{"compound": "orthorhombic MnCoAs₃ (manganese cobalt arsenide)", "space_group": "Cmmm", "method": "PET-OMat-S (machine-learned potential)", "remark": "doubtful: it includes the strain energy of another functional's geometry", "ΔE_f [eV atom⁻¹]": -0.08}
{"compound": "trigonal Ti₂TaV₃C₄ (titanium tantalum vanadium carbide)", "space_group": "P3̄m1", "method": "AM05", "remark": "doubtful: it includes the strain energy of another functional's geometry", "ΔE_f [eV atom⁻¹]": -0.49}